First-principles data

zinc oxide (space group P42/mnm, No. 136), uniaxial strain ∥ [001]: +2% by SevenNet-l3i5 (machine-learned potential) → E_strained − E_unstrained 1.761 meV per atom, σ (uniaxial, tension positive) 2.194 GPa
Sn3GeSi2N8 (space group Pm, No. 6), (001) plane strained biaxially by -3.6%, remaining dimensions unchanged by PET-MAD-S 1.6 (machine-learned potential) → E_strained − E_unstrained 30.22 meV per atom, mean biaxial stress (tension positive) -10.95 GPa